DFT results

r2SCAN+rVV10 run on Ag3 Ca5 in I4/mcm finished: enthalpy of formation = -0.23 eV/atom